Computed values

Task: estimate the r2SCAN ΔSCF on HSE06 geometries result for a Si atom (bonded to 3 O at 1.60 to 1.63 Å and 1 S at 2.10 Å; bonded to the added S; 2.2 Å into the amorphous SiO2 from the interface) at an N dangling bond (backed by two Si) with S in place of the N (charge 0; 2.1 Å into the amorphous SiO2 from the interface) in a stack of nitrided SiO2 film on the Si(001) substrate (remark: atoms' shifts narrowly missed their lab check; one small model of the interface; the frozen core made Si's shifts 12% too large in test molecules).
Answer: core-level Si 2p binding-energy shift (relative to the same atom without the defect) 0.06 eV